1. HfO<sub>2</sub> [Pca2<sub>1</sub>], tungsten on the hafnium site, charge +1, spin 1/2, about C1 symmetry, nucleus: Hf with 7 O at 2.03 to 2.30 Å, 3.93 Å from the atom with the most spin: DFT-HSE06 (remark: hardly checked against measurements for such a metal; the electron may be partly the host's own; the isotropic part lacks core polarization) ¹⁷⁷Hf isotropic hyperfine parameter a<sub>iso</sub> 5.62 MHz, dipolar ¹⁷⁷Hf hyperfine coupling constant T (A∥ = a<sub>iso</sub> + 2T) 0.56 MHz